Si (space group Fd-3m, #227), substitutional Mn on the Si site at the 90° Shockley partial dislocation, Burgers vector 1/6⟨112⟩, line along ⟨110⟩, glide plane (111), core structure: glide set, with the double-period reconstruction, one defect per 15.4 Å of line by DFT-r2SCAN -> shortest bond length of Mn at the dislocation core in the -1 charge state 2.36 angstrom, Löwdin charge on Mn at the dislocation core in charge state -1 0.90 e, Hirshfeld moment on the Mn atom at the dislocation core (q = -1) 3.74 Bohr magnetons, lowest-energy site to core center distance (q = -1) 0.7 angstrom, ΔV/V (Voronoi) of its most favorable site in the clean core (q = -1) 2.2 %